Computed values

Crystal; Case; Method; Remark; Result
α-cristobalite SiO2(101) surface with 4.9 NH2 groups per nm²; etch step (*O)3SiF + HF(g) + H2O(g) → (*O)2SiF2 + *OH + H2O(g) (HF breaking the Si-O back bond, with H2O as the proton's relay), 1.63 nm² supercell; HSE06-D3(BJ)//r²SCAN+rVV10 with a ωB97M-V cluster correction; "r2SCAN+rVV10 missed its lab check on barriers; a proton is already shared or passed in the adsorbed state; other bonds change too; the surface is metastable, as it has a lower form"; reaction barrier measured from the adsorbed initial state 1.31 eV
Si(111) terminated with one Cl per outermost Si atom; "etch step (*Si)SiCl3 → *SiCl + SiCl2(g) (SiCl2 leaving; once the site has reacted with 2 HCl), surface unit cell of 1.15 nm²"; HSE06-D3(BJ)//r²SCAN+rVV10; "r2SCAN+rVV10 missed its lab check on barriers; includes the strain of a crowded layer"; "E_act 0.54 eV; reverse reaction barrier with the products still adsorbed 0.41 eV"